- β-Si3N4(0001) (NH2: 6.0 nm⁻², NH: 6.0 nm⁻²), etch step (*N)2(*NH)Zr(NH2) + HF(g) + H2O(g) → (*N)2(*NH)ZrF + H2O(g) + NH3(g) (HF replacing NH2, with H2O as the proton's relay; Zr in place of the reacting Si atom; the site also has a dative bond to *NH), in-plane cell area of 1.50 nm²: r2SCAN+rVV10 (remark: this method missed its lab check on barriers; a barrierless path may exist; a higher saddle may lie on the way; the saddle covers only a later part of the step; the saddle covers only part of the step; the saddle may be that of another motion) reverse activation energy relative to the adsorbed products 0.14 eV